First-principles data

When the reaction SiH(SiH<sub>3</sub>)(OH)-SiH<sub>3</sub> + HF<sub>2</sub>⁻ (Si-Si cleavage, aqueous, Si cluster model) (3 further explicit waters, etchant at 1 mol/L, associative path) is calculated with ωB97M-V/SMD//B3LYP-D4 (remark: this method missed its lab check), the Gibbs free energy of the reactant complex relative to the separated reactants at 25 °C is 19.5 kJ mol⁻¹, the G<sub>rel</sub> of the 1st TS (Si–F formation with 2-fold H transfer, 25 °C, separated reactants as reference) is 54.5 kJ mol⁻¹, the Gibbs free energy at 25 °C of adduct intermediate Int1 referenced to the infinitely separated reactants is 32.7 kJ mol⁻¹, the G(TS2) − G(separated reactants) for the Si–Si bond-breaking step at 25 °C is 61.0 kJ mol⁻¹, the ΔG of the second intermediate vs. separated reactants (bond broken, new group bound to the center, 25 °C) is 56.7 kJ mol⁻¹ and the relative free energy of TS3 (2 H transfers, 25 °C, isolated reactants = 0) is 59.7 kJ mol⁻¹. When Si-N bond scission by aqueous H<sub>3</sub>PO<sub>4</sub> in Si(NH<sub>2</sub>)<sub>3</sub>-NH<sub>2</sub> (a model cluster for Si3N4) (3 further explicit waters, etchant at 1 mol/L, associative path) is calculated with ωB97M-V/C-PCM//B3LYP-D4 (remark: this method missed its lab check), the Gibbs free energy of the reactant complex relative to the separated reactants at 25 °C is -1.5 kJ mol⁻¹, the Gibbs free energy difference ΔG at 25 °C of transition state 1 (Si-O formation accompanied by H transfer) with respect to the sum of the isolated reactants is 14.3 kJ mol⁻¹, the Gibbs free energy at 25 °C of adduct intermediate Int1 referenced to the infinitely separated reactants is -74.6 kJ mol⁻¹, the Gibbs free energy change from the separated reactants to the second intermediate, an adduct, at 25 °C is -73.8 kJ mol⁻¹, the free energy of the second transition state (2 hydrogen transfers) with respect to the isolated reactants at 25 °C is -30.3 kJ mol⁻¹ and the free energy of adduct intermediate IM3 with respect to the isolated reactants at 25 °C is -41.8 kJ mol⁻¹. We ran ωB97M-V/C-PCM//B3LYP-D4 on the aqueous cleavage of the Si-O bond of Si(OSiH3)(OH)2-OSiH3 (a cluster model of SiO2) by HF (no further explicit waters, etchant at 1 mol/L, associative path) (remark: this method missed its lab check) and found that its Gibbs free energy of the reactant complex relative to the separated reactants at 25 °C is 9.6 kJ mol⁻¹, its Gibbs free energy difference ΔG at 25 °C of transition state 1 (Si-F formation accompanied by H transfer) with respect to the sum of the isolated reactants is 104.7 kJ mol⁻¹, its Gibbs free energy of the intermediate (adduct) relative to the separated reactants at 25 °C is 13.6 kJ mol⁻¹, its Gibbs free energy of TS2 (Si–O bond cleavage with H transfer) relative to the separated reactants at 25 °C is 99.3 kJ mol⁻¹ and its Gibbs energy ΔG of the post-reactive complex relative to the reactants at infinite separation (25 °C) is -0.9 kJ mol⁻¹. When the aqueous cleavage of the Si-O bond of Si(OH)2-O in the ring Si(OH)2O(Si(OH)2O)3 (a cluster model of SiO2) by water (helped by H3PO4) (3 further explicit waters, etchant at 1 mol/L, associative path) is calculated with ωB97M-V/SMD//B3LYP-D4 (remark: this method missed its lab check), the Gibbs free energy of the reactant complex relative to the separated reactants at 25 °C is -14.3 kJ mol⁻¹, the ΔG‡(TS1) vs. separated reactants (Si–O formation, 25 °C) is 55.5 kJ mol⁻¹, the Gibbs free energy of the intermediate (adduct) relative to the separated reactants at 25 °C is 27.9 kJ mol⁻¹, the Gibbs free energy ΔG at 25 °C of the second transition state, involving cleavage of the Si–O bond and 3 hydrogen transfers, referenced to infinitely separated reactants is 61.2 kJ mol⁻¹ and the Gibbs energy ΔG of the post-reactive complex relative to the reactants at infinite separation (25 °C) is 24.7 kJ mol⁻¹. When the breaking of the silicon-silicon bond in SiHF<sub>2</sub>-SiH<sub>3</sub> (a molecular model of silicon) by the F⁻ ion in water (3 further explicit waters, etchant at 1 mol/L, associative path) is calculated with DLPNO-CCSD(T)/CBS//B3LYP-D4 plus ωB97M-V/SMD solvation (remark: this method missed its lab check), the Gibbs free energy of the reactant complex relative to the separated reactants at 25 °C is 37.1 kJ mol⁻¹, the ΔG‡(TS1) vs. separated reactants (Si–F formation, 25 °C) is 33.9 kJ mol⁻¹, the Gibbs free energy at 25 °C of adduct intermediate Int1 referenced to the infinitely separated reactants is -8.0 kJ mol⁻¹, the Gibbs energy at 25 °C of the second transition state, where the silicon–oxygen bond forms, referenced to infinitely separated reactants is 27.0 kJ mol⁻¹, the Gibbs free energy change from the separated reactants to the second intermediate, an adduct, at 25 °C is 24.9 kJ mol⁻¹ and the Gibbs energy of the third transition state relative to the separated reactants (Si-Si breaks, 25 °C) is 65.5 kJ/mol. We ran DLPNO-CCSD(T)/CBS//B3LYP-D4 plus ωB97M-V/SMD solvation on Si-O bond breaking by HF(aq) plus H<sub>3</sub>O⁺(aq) in SiO<sub>2</sub> modeled as a Si(OSiH<sub>3</sub>)<sub>2</sub>F-OSiH<sub>3</sub> cluster (3 further explicit waters, etchant at 1 mol/L, its parts already together, associative path) (remark: this method missed its lab check) and found that its Gibbs free energy of the reactant complex relative to the separated reactants at 25 °C is 36.2 kJ mol⁻¹, its Gibbs free energy difference ΔG at 25 °C of transition state 1 (Si-F formation accompanied by H transfer) with respect to the sum of the isolated reactants is 76.2 kJ mol⁻¹, its Gibbs free energy at 25 °C of adduct intermediate Int1 referenced to the infinitely separated reactants is 62.0 kJ mol⁻¹, its ΔG(separated reactants → TS2) at 25 °C (H transfer) is 64.5 kJ mol⁻¹, its Gibbs free energy change from the separated reactants to the second intermediate, an adduct, at 25 °C is 53.9 kJ mol⁻¹ and its Gibbs energy ΔG of the post-reactive complex relative to the reactants at infinite separation (25 °C) is 26.4 kJ mol⁻¹. When the GeF<sub>3</sub>-H + HO<sub>2</sub>⁻ reaction (Ge–H oxidation in water) (3 further explicit waters, etchant at 1 mol/L, multistep oxidation) is calculated with r²SCAN-D4/SMD//B3LYP-D4 (remark: this method missed its lab check), the Gibbs free energy of the reactant complex relative to the separated reactants at 25 °C is 29.4 kJ mol⁻¹, the Gibbs free energy at 25 °C of adduct intermediate Int1 referenced to the infinitely separated reactants is -10.0 kJ mol⁻¹, the free energy of the second transition state (4 hydrogen transfers) with respect to the isolated reactants at 25 °C is -12.8 kJ mol⁻¹, the Gibbs free energy change from the separated reactants to the second intermediate, an adduct, at 25 °C is -68.4 kJ mol⁻¹, the relative Gibbs energy of the third transition state (Ge-O bond formation, 25 °C, separated reactants = 0) is -55.6 kJ mol⁻¹ and the free energy of adduct intermediate IM3 with respect to the isolated reactants at 25 °C is -61.0 kJ mol⁻¹. When the cleavage of the Si–O bond by aqueous OH⁻ in the Si(OH)<sub>2</sub>F-OSi(OH)<sub>3</sub> cluster model of SiO<sub>2</sub> (1 further explicit water, etchant at 1 mol/L, associative path) is calculated with LC-ωPBE-D3(BJ)/SMD//B3LYP-D4 (remark: this method missed its lab check; with so few waters the separated reactants lie too high, so the etchant seems too reactive), the Gibbs free energy of the reactant complex relative to the separated reactants at 25 °C is -59.2 kJ mol⁻¹, the Gibbs free energy difference ΔG at 25 °C of transition state 1 (Si-O formation accompanied by H transfer) with respect to the sum of the isolated reactants is -19.2 kJ mol⁻¹, the Gibbs free energy of the intermediate (adduct) relative to the separated reactants at 25 °C is -58.6 kJ mol⁻¹, the free energy of the second transition state (Si–O bond breaking) relative to the isolated reactants at 25 °C is -18.4 kJ mol⁻¹ and the Gibbs energy ΔG of the post-reactive complex relative to the reactants at infinite separation (25 °C) is -43.9 kJ mol⁻¹. When the rupture of the Si–N linkage of SiF<sub>3</sub>–NHSiH<sub>3</sub> (a molecular model of silicon nitride) on reaction with the F⁻ ion in water (3 further explicit waters, etchant at 1 mol/L, associative path) is calculated with LC-ωPBE-D3(BJ)/SMD//B3LYP-D4 (remark: this method missed its lab check), the Gibbs free energy of the reactant complex relative to the separated reactants at 25 °C is 23.7 kJ mol⁻¹, the Gibbs free energy at 25 °C of adduct intermediate Int1 referenced to the infinitely separated reactants is -26.6 kJ mol⁻¹, the Gibbs energy at 25 °C of the second transition state, where the silicon–oxygen bond forms, referenced to infinitely separated reactants is 10.6 kJ mol⁻¹, the Gibbs free energy change from the separated reactants to the second intermediate, an adduct, at 25 °C is 5.7 kJ mol⁻¹, the relative free energy of TS3 (2 H transfers, 25 °C, isolated reactants = 0) is 18.3 kJ mol⁻¹ and the free energy of adduct intermediate IM3 with respect to the isolated reactants at 25 °C is -48.1 kJ mol⁻¹. When the aqueous reaction in which the HO<sub>2</sub>⁻ anion oxidizes the silicon–germanium bond of the SiGe model cluster SiH(SiH<sub>3</sub>)<sub>2</sub>-GeH<sub>3</sub> (3 further explicit waters, etchant at 1 mol/L, multistep oxidation) is calculated with PBE0-D3(BJ)/SMD//B3LYP-D4 (remark: this method missed its lab check), the Gibbs free energy of the reactant complex relative to the separated reactants at 25 °C is 31.0 kJ mol⁻¹, the ΔG‡(TS1) vs. separated reactants (Si–O formation, 25 °C) is 41.3 kJ mol⁻¹, the Gibbs free energy of the intermediate (adduct) relative to the separated reactants at 25 °C is 18.7 kJ mol⁻¹, the TS2 free energy at 25 °C referenced to infinitely separated reactants (Ge-O bond making, Si-Ge and O-O bond breaking, H transfer) is 46.0 kJ mol⁻¹ and the Gibbs energy ΔG of the post-reactive complex relative to the reactants at infinite separation (25 °C) is -384.0 kJ mol⁻¹. When the acid attack by aqueous H<sub>3</sub>O⁺ that hydrolyzes the Si-O bond of the Si oxynitride model cluster Si(NH<sub>2</sub>)(OH)<sub>2</sub>-OSiH<sub>3</sub> (3 further explicit waters, etchant at 1 mol/L, associative path) is calculated with ωB97M-V/SMD//B3LYP-D4 (remark: this method missed its lab check), the Gibbs free energy of the reactant complex relative to the separated reactants at 25 °C is -5.0 kJ mol⁻¹, the ΔG‡(TS1) vs. separated reactants (Si–O formation, 25 °C) is 0.6 kJ mol⁻¹, the Gibbs free energy at 25 °C of adduct intermediate Int1 referenced to the infinitely separated reactants is -8.2 kJ mol⁻¹, the Gibbs free energy change from the separated reactants to the second intermediate, an adduct, at 25 °C is 6.3 kJ mol⁻¹, the relative Gibbs energy of the third transition state (hydrogen transfer, 25 °C, separated reactants = 0) is 18.9 kJ mol⁻¹ and the free energy of adduct intermediate IM3 with respect to the isolated reactants at 25 °C is 9.2 kJ mol⁻¹. We ran ωB97M-V/SMD//B3LYP-D4 on the GeH<sub>2</sub>(GeH<sub>3</sub>)-GeH<sub>3</sub> + HOCl reaction in water (Ge–Ge bond oxidation, Ge cluster model) (3 further explicit waters, etchant at 1 mol/L, one-step oxidation) (remark: this method missed its lab check) and found that its Gibbs free energy of the reactant complex relative to the separated reactants at 25 °C is 26.4 kJ mol⁻¹, its Gibbs energy of the transition state relative to the separated reactants (2 Ge-O bonds form, Ge-Ge breaks, O-Cl breaks and H transfer, 25 °C) is 145.7 kJ/mol and its Gibbs energy ΔG of the post-reactive complex relative to the reactants at infinite separation (25 °C) is -267.1 kJ mol⁻¹. We ran DLPNO-CCSD(T)/CBS//B3LYP-D4 plus ωB97M-V/SMD solvation on the aqueous cleavage of the Al-O bond of Al(OH)2(H2O)-OSi(OH)3 (a cluster model of a silicate of Al) by acid hydrolysis with H3O⁺ (3 further explicit waters, etchant at 1 mol/L, hydrolysis) (remark: this method missed its lab check; includes the metal's uptake of water; the metal may hold too few waters; forms with a further bridge, which can be much lower, were left out) and found that its Gibbs free energy of the reactant complex relative to the separated reactants at 25 °C is -14.0 kJ mol⁻¹, its ΔG(separated reactants → TS) at 25 °C for Al–O rupture is 27.5 kJ mol⁻¹ and its Gibbs energy ΔG of the post-reactive complex relative to the reactants at infinite separation (25 °C) is 11.4 kJ mol⁻¹. We ran ωB97M-V/SMD//B3LYP-D4 on the aqueous cleavage of the Si-Si bond of SiF-Si at a corner of a ten-atom cage cut from silicon and capped with H, as on a (111) face (a cluster model of silicon) by water (3 further explicit waters, in pure water, associative path) (remark: this method missed its lab check) and found that its Gibbs free energy of the reactant complex relative to the separated reactants at 25 °C is 23.0 kJ mol⁻¹, its ΔG‡(TS1) vs. separated reactants (Si–O formation, 25 °C) is 78.9 kJ mol⁻¹, its Gibbs free energy of the intermediate (adduct) relative to the separated reactants at 25 °C is 68.9 kJ mol⁻¹, its ΔG(25 °C) for separated reactants → TS2 (2 H transfers accompanying Si–Si cleavage) is 101.6 kJ mol⁻¹ and its Gibbs energy ΔG of the post-reactive complex relative to the reactants at infinite separation (25 °C) is -58.7 kJ mol⁻¹. We ran ωB97M-V/C-PCM//B3LYP-D4 on the aqueous cleavage of the Si-N bond of Si(OH)3-NHSiH3 (a cluster model of silicon nitride) by F⁻ (3 further explicit waters, etchant at 1 mol/L, associative path) (remark: this method missed its lab check) and found that its Gibbs free energy of the reactant complex relative to the separated reactants at 25 °C is 4.5 kJ mol⁻¹, its ΔG‡(TS1) vs. separated reactants (Si–F formation, 25 °C) is 40.4 kJ mol⁻¹, its Gibbs free energy at 25 °C of adduct intermediate Int1 referenced to the infinitely separated reactants is 18.3 kJ mol⁻¹, its ΔG(separated reactants → TS2) at 25 °C (H transfer) is 60.3 kJ mol⁻¹, its Gibbs free energy change from the separated reactants to the second intermediate, an adduct, at 25 °C is 55.6 kJ mol⁻¹ and its free energy of adduct intermediate IM3 with respect to the isolated reactants at 25 °C is 42.5 kJ mol⁻¹. When the Si–F bond-breaking reaction in the aqueous acid hydrolysis of SiH<sub>3</sub>-F by H<sub>3</sub>O⁺ (3 further explicit waters, etchant at 1 mol/L, associative path) is calculated with LC-ωPBE-D3(BJ)/SMD//B3LYP-D4 (remark: this method missed its lab check; probably too high, as the hydronium must stay beside the bond), the Gibbs free energy of the reactant complex relative to the separated reactants at 25 °C is 30.9 kJ mol⁻¹, the Gibbs free energy of the intermediate (adduct) relative to the separated reactants at 25 °C is 47.9 kJ mol⁻¹, the Gibbs free energy of TS2 (Si–F bond cleavage with H transfer) relative to the separated reactants at 25 °C is 69.6 kJ mol⁻¹ and the Gibbs energy ΔG of the post-reactive complex relative to the reactants at infinite separation (25 °C) is 57.5 kJ mol⁻¹. We ran LC-ωPBE-D3(BJ)/SMD//B3LYP-D4 on the reaction SiH<sub>2</sub>(OH)-Si(OH)<sub>3</sub> + OH⁻ (Si-Si cleavage, aqueous, Si cluster model) (3 further explicit waters, etchant at 1 mol/L, associative path) (remark: this method missed its lab check) and found that its Gibbs free energy of the reactant complex relative to the separated reactants at 25 °C is -10.7 kJ mol⁻¹, its G<sub>rel</sub> of the 1st TS (Si–O formation with 2-fold H transfer, 25 °C, separated reactants as reference) is 19.5 kJ mol⁻¹, its Gibbs free energy at 25 °C of adduct intermediate Int1 referenced to the infinitely separated reactants is 11.3 kJ mol⁻¹, its G(TS2) − G(separated reactants) for the Si–Si bond-breaking step at 25 °C is 54.4 kJ mol⁻¹, its ΔG of the second intermediate vs. separated reactants (bond broken, new group bound to the center, 25 °C) is 28.0 kJ mol⁻¹ and its relative Gibbs energy of the third transition state (hydrogen transfer, 25 °C, separated reactants = 0) is 27.7 kJ mol⁻¹. We ran ωB97M-V/SMD//B3LYP-D4 on the aqueous cleavage of the Si-N bond of SiF3-N(SiH3)2 (a cluster model of silicon nitride) by water (helped by NH4⁺) (3 further explicit waters, etchant at 1 mol/L, associative path) (remark: this method missed its lab check) and found that its Gibbs free energy of the reactant complex relative to the separated reactants at 25 °C is 30.5 kJ mol⁻¹, its ΔG‡(TS1) vs. separated reactants (Si–O formation, 25 °C) is 39.3 kJ mol⁻¹, its Gibbs free energy at 25 °C of adduct intermediate Int1 referenced to the infinitely separated reactants is 16.5 kJ mol⁻¹, its Gibbs free energy change from the separated reactants to the second intermediate, an adduct, at 25 °C is 13.1 kJ mol⁻¹, its relative Gibbs energy of the third transition state (hydrogen transfer, 25 °C, separated reactants = 0) is 39.9 kJ mol⁻¹ and its free energy of adduct intermediate IM3 with respect to the isolated reactants at 25 °C is 14.7 kJ mol⁻¹. We ran LC-ωPBE-D3(BJ)/SMD//B3LYP-D4 on the aqueous cleavage of the In-O bond of In(OH)2(H2O)-OGa(OH)2(H2O) (a cluster model of an oxide of In, Ga, Zn or Sn, such as IGZO or ITO) by HF2⁻ (3 further explicit waters, etchant at 1 mol/L, a path on which the metal first binds the new group) (remark: this method missed its lab check; includes the metal's uptake of water; the metal may hold too few waters; forms with a further bridge, which can be much lower, were left out) and found that its Gibbs free energy of the reactant complex relative to the separated reactants at 25 °C is -50.5 kJ mol⁻¹, its ΔG(TS1) vs. separated reactants (In-F forms, In-O breaks, 25 °C) is -16.8 kJ mol⁻¹, its ΔG of the first intermediate (bond unbroken, new non-aqua ligand on the metal) vs. separated reactants at 25 °C is -63.7 kJ mol⁻¹, its Gibbs energy at 25 °C of the second transition state, where the indium–fluorine bond forms, referenced to infinitely separated reactants is -30.5 kJ mol⁻¹, its ΔG(IM2) relative to isolated reactants (bond unbroken, new metal-bound group other than H₂O, T = 25 °C) is -70.9 kJ mol⁻¹ and its G(TS3, In-O breaking) − ΣG(isolated reactants) at 25 °C is -29.0 kJ mol⁻¹. When the aqueous cleavage of the Si-F bond of Si(OSiH3)3-F (a cluster model of fluorinated SiO2) by acid hydrolysis with H3O⁺ (3 further explicit waters, etchant at 1 mol/L, associative path) is calculated with ωB97M-V/SMD//B3LYP-D4 (remark: this method missed its lab check; probably too high, as the hydronium must stay beside the bond), the Gibbs free energy of the reactant complex relative to the separated reactants at 25 °C is 47.2 kJ mol⁻¹, the ΔG‡(TS1) vs. separated reactants (Si–O formation, 25 °C) is 78.8 kJ mol⁻¹, the Gibbs free energy of the intermediate (adduct) relative to the separated reactants at 25 °C is 74.9 kJ mol⁻¹, the Gibbs free energy ΔG at 25 °C of the second transition state, involving cleavage of the Si–F bond and 2 hydrogen transfers, referenced to infinitely separated reactants is 108.6 kJ mol⁻¹ and the Gibbs energy ΔG of the post-reactive complex relative to the reactants at infinite separation (25 °C) is 70.8 kJ mol⁻¹. When the aqueous cleavage of the Sn-O bond of Sn(OH)3-OSn(OH)2CH3 (a cluster model of a tin-oxo resist) by acid hydrolysis with H3O⁺ (3 further explicit waters, etchant at 1 mol/L, hydrolysis) is calculated with LC-ωPBE-D3(BJ)/SMD//B3LYP-D4 (remark: this method missed its lab check; includes the metal's uptake of water; the metal may hold too few waters; forms with a further bridge, which can be much lower, were left out), the Gibbs free energy of the reactant complex relative to the separated reactants at 25 °C is -50.4 kJ mol⁻¹, the ΔG(separated reactants → TS) at 25 °C for Sn–O rupture is 7.7 kJ mol⁻¹ and the Gibbs energy ΔG of the post-reactive complex relative to the reactants at infinite separation (25 °C) is -34.4 kJ mol⁻¹. When the aqueous cleavage of the B-N bond of B(OH)2-NHBH2 (a cluster model of boron nitride) by acid hydrolysis with H3O⁺ (3 further explicit waters, etchant at 1 mol/L, associative path) is calculated with ωB97M-V/SMD//B3LYP-D4 (remark: this method missed its lab check; probably too high, as the hydronium must stay beside the bond), the Gibbs free energy of the reactant complex relative to the separated reactants at 25 °C is 32.8 kJ mol⁻¹, the ΔG‡(TS1) vs. separated reactants (B–O formation, 25 °C) is 67.9 kJ mol⁻¹, the Gibbs free energy at 25 °C of adduct intermediate Int1 referenced to the infinitely separated reactants is 67.7 kJ mol⁻¹, the ΔG(separated reactants → TS2) at 25 °C (H transfer) is 103.4 kJ mol⁻¹, the Gibbs free energy change from the separated reactants to the second intermediate, an adduct, at 25 °C is 71.1 kJ mol⁻¹ and the Gibbs energy ΔG of the post-reactive complex relative to the reactants at infinite separation (25 °C) is 3.5 kJ mol⁻¹. We ran ωB97M-V/SMD//B3LYP-D4 on the aqueous oxidation of the Si-H bond of Si(NH2)3-H (a cluster model of hydrogen-rich nitride or polysilazane) by HO2⁻ (3 further explicit waters, etchant at 1 mol/L, multistep oxidation) (remark: this method missed its lab check) and found that its Gibbs free energy of the reactant complex relative to the separated reactants at 25 °C is 17.0 kJ mol⁻¹, its ΔG‡(TS1) vs. separated reactants (Si–O formation, 25 °C) is 39.2 kJ mol⁻¹, its Gibbs free energy of the intermediate (adduct) relative to the separated reactants at 25 °C is 23.4 kJ mol⁻¹ and its Gibbs energy ΔG of the post-reactive complex relative to the reactants at infinite separation (25 °C) is -435.2 kJ mol⁻¹. We ran PBE0-D3(BJ)/SMD//B3LYP-D4 on the aqueous cleavage of the Si-N bond of Si(OH)F2-NHSiH3 (a cluster model of silicon nitride) by HF with H3O⁺ (3 further explicit waters, etchant at 1 mol/L, its parts already together, associative path) (remark: this method missed its lab check) and found that its Gibbs free energy of the reactant complex relative to the separated reactants at 25 °C is 23.9 kJ mol⁻¹, its G<sub>rel</sub> of the 1st TS (Si–F formation with 2-fold H transfer, 25 °C, separated reactants as reference) is 53.3 kJ mol⁻¹, its Gibbs free energy at 25 °C of adduct intermediate Int1 referenced to the infinitely separated reactants is 23.5 kJ mol⁻¹, its Gibbs free energy change from the separated reactants to the second intermediate, an adduct, at 25 °C is -15.8 kJ mol⁻¹ and its Gibbs energy ΔG of the post-reactive complex relative to the reactants at infinite separation (25 °C) is -45.7 kJ mol⁻¹. When the aqueous oxidation of the Si-Si bond of Si(OSiH3)2(SiH3)-SiH3 (a cluster model of silicon under its native oxide) by peracetic acid (3 further explicit waters, etchant at 1 mol/L, multistep oxidation) is calculated with LC-ωPBE-D3(BJ)/SMD//B3LYP-D4 (remark: this method missed its lab check), the Gibbs free energy of the reactant complex relative to the separated reactants at 25 °C is 30.7 kJ mol⁻¹, the G<sub>rel</sub> of the 1st TS (Si–O formation with 3-fold H transfer, 25 °C, separated reactants as reference) is 71.4 kJ mol⁻¹, the Gibbs free energy of the intermediate (adduct) relative to the separated reactants at 25 °C is 72.9 kJ mol⁻¹, the Gibbs free energy of TS2 (Si–O bond formation, Si–Si and O–O bond cleavage) relative to the separated reactants at 25 °C is 106.3 kJ mol⁻¹ and the Gibbs energy ΔG of the post-reactive complex relative to the reactants at infinite separation (25 °C) is -517.6 kJ mol⁻¹. When aqueous-phase oxidation by the HO<sub>2</sub>⁻ anion of the Ge–H bond in SiGe modeled as a Ge(SiH<sub>3</sub>)F<sub>2</sub>–H cluster (3 further explicit waters, etchant at 1 mol/L, multistep oxidation) is calculated with r²SCAN-D4/SMD//B3LYP-D4 (remark: this method missed its lab check), the Gibbs free energy of the reactant complex relative to the separated reactants at 25 °C is 10.5 kJ mol⁻¹, the Gibbs free energy of the intermediate (adduct) relative to the separated reactants at 25 °C is -33.1 kJ mol⁻¹, the Gibbs free energy of TS2 (H–O bond formation, Ge–H and O–O bond cleavage) relative to the separated reactants at 25 °C is 29.7 kJ mol⁻¹ and the Gibbs energy ΔG of the post-reactive complex relative to the reactants at infinite separation (25 °C) is -431.8 kJ mol⁻¹. We ran ωB97M-V/C-PCM//B3LYP-D4 on HF-assisted hydrolysis of the Si–N bond in the silicon nitride cluster model Si(NH<sub>2</sub>)<sub>3</sub>-NH<sub>2</sub> in aqueous solution (3 further explicit waters, etchant at 1 mol/L, associative path) (remark: this method missed its lab check) and found that its Gibbs free energy of the reactant complex relative to the separated reactants at 25 °C is 14.5 kJ mol⁻¹, its ΔG‡(TS1) vs. separated reactants (Si–O formation, 25 °C) is 34.8 kJ mol⁻¹, its Gibbs free energy at 25 °C of adduct intermediate Int1 referenced to the infinitely separated reactants is -1.8 kJ mol⁻¹, its Gibbs free energy change from the separated reactants to the second intermediate, an adduct, at 25 °C is 2.0 kJ mol⁻¹, its free energy of the second transition state (2 hydrogen transfers) with respect to the isolated reactants at 25 °C is 16.7 kJ mol⁻¹ and its free energy of adduct intermediate IM3 with respect to the isolated reactants at 25 °C is -2.6 kJ mol⁻¹. We ran ωB97M-V/SMD//B3LYP-D4 on aqueous-phase acidic hydrolysis of the silicon–nitrogen bond by H<sub>3</sub>O⁺ in silicon nitride modeled as the Si(NH<sub>2</sub>)<sub>2</sub>F-NHSiH<sub>3</sub> cluster (4 further explicit waters, etchant at 1 mol/L, associative path) (remark: this method missed its lab check) and found that its Gibbs free energy of the reactant complex relative to the separated reactants at 25 °C is -2.3 kJ mol⁻¹, its ΔG‡(TS1) vs. separated reactants (Si–O formation, 25 °C) is 12.9 kJ mol⁻¹, its Gibbs free energy at 25 °C of adduct intermediate Int1 referenced to the infinitely separated reactants is -16.9 kJ mol⁻¹, its relative Gibbs energy of the third transition state (hydrogen transfer, 25 °C, separated reactants = 0) is -19.0 kJ mol⁻¹, its free energy of adduct intermediate IM3 with respect to the isolated reactants at 25 °C is -49.6 kJ mol⁻¹ and its Gibbs free energy change at 25 °C on going from the separated reactants to transition state 4 (breaking of the Si-N bond) is -15.2 kJ mol⁻¹. We ran PBE0-D3(BJ)/SMD//B3LYP-D4 on the aqueous reaction in which the HO<sub>2</sub>⁻ anion oxidizes the silicon–germanium bond of the SiGe model cluster SiF<sub>3</sub>-GeH<sub>3</sub> (3 further explicit waters, etchant at 1 mol/L, multistep oxidation) (remark: this method missed its lab check) and found that its Gibbs free energy of the reactant complex relative to the separated reactants at 25 °C is 24.1 kJ mol⁻¹, its Gibbs free energy of the intermediate (adduct) relative to the separated reactants at 25 °C is -49.7 kJ mol⁻¹, its TS2 free energy at 25 °C referenced to infinitely separated reactants (Ge-O bond making, Si-Ge and O-O bond breaking, H transfer) is -23.4 kJ mol⁻¹ and its Gibbs energy ΔG of the post-reactive complex relative to the reactants at infinite separation (25 °C) is -503.6 kJ mol⁻¹. When the aqueous cleavage of the Ge-N bond of Ge(OH)3-NHGeH3 (a cluster model of germanium oxynitride) by acid hydrolysis with H3O⁺ (3 further explicit waters, etchant at 1 mol/L, associative path) is calculated with LC-ωPBE-D3(BJ)/SMD//B3LYP-D4 (remark: this method missed its lab check), the Gibbs free energy of the reactant complex relative to the separated reactants at 25 °C is -5.8 kJ mol⁻¹, the ΔG‡(TS1) vs. separated reactants (Ge–O formation, 25 °C) is 8.3 kJ mol⁻¹, the Gibbs free energy at 25 °C of adduct intermediate Int1 referenced to the infinitely separated reactants is -7.0 kJ mol⁻¹, the Gibbs free energy change from the separated reactants to the second intermediate, an adduct, at 25 °C is 12.2 kJ mol⁻¹, the TS3 free energy relative to infinitely separated reactants (Ge–N scission with 2 H transfers, T = 25 °C) is 37.2 kJ mol⁻¹ and the Gibbs energy ΔG of the post-reactive complex relative to the reactants at infinite separation (25 °C) is -39.2 kJ mol⁻¹. When the cleavage of the Si–O bond by aqueous H<sub>2</sub>F<sub>3</sub>⁻ in the Si(OSiH<sub>3</sub>)F<sub>2</sub>-OSiH<sub>3</sub> cluster model of SiO<sub>2</sub> (3 further explicit waters, etchant at 1 mol/L, associative path) is calculated with ωB97M-V/C-PCM//B3LYP-D4 (remark: this method missed its lab check), the Gibbs free energy of the reactant complex relative to the separated reactants at 25 °C is 27.0 kJ mol⁻¹, the Gibbs free energy difference ΔG at 25 °C of transition state 1 (Si-F formation accompanied by H transfer) with respect to the sum of the isolated reactants is 44.0 kJ mol⁻¹, the Gibbs free energy at 25 °C of adduct intermediate Int1 referenced to the infinitely separated reactants is 13.4 kJ mol⁻¹, the ΔG(isolated reactants → TS2) at 25 °C (Si-F formation and 2 H transfers in TS2) is 37.9 kJ mol⁻¹, the Gibbs free energy change from the separated reactants to the second intermediate, an adduct, at 25 °C is 12.3 kJ mol⁻¹ and the free energy of adduct intermediate IM3 with respect to the isolated reactants at 25 °C is 14.6 kJ mol⁻¹. We ran ωB97M-V/C-PCM//B3LYP-D4 on Si-Br bond scission by HF in the halogen-etched Si model cluster Si(SiH<sub>3</sub>)<sub>3</sub>-Br in water (1 further explicit water, etchant at 1 mol/L, associative path) (remark: this method missed its lab check) and found that its Gibbs free energy of the reactant complex relative to the separated reactants at 25 °C is 33.6 kJ mol⁻¹, its Gibbs free energy difference ΔG at 25 °C of transition state 1 (Si-F formation accompanied by H transfer) with respect to the sum of the isolated reactants is 43.9 kJ mol⁻¹, its Gibbs free energy of the intermediate (adduct) relative to the separated reactants at 25 °C is 45.7 kJ mol⁻¹ and its Gibbs energy ΔG of the post-reactive complex relative to the reactants at infinite separation (25 °C) is 35.4 kJ mol⁻¹.